First-principles data

Calculations on SiH2(NEt2)2 adsorbed on Ru(0001), with a full layer of H in fcc hollows (coverage 0.63 per nm², reacted: SiC8H23N2 (with H from the surface, on Ru)) with rev-vdW-DF2 (remark: not checked against measurements; other products may be lower) yield a ΔE$_{ads}$, reactive, from the gas phase (exothermic < 0) of -1.09 eV.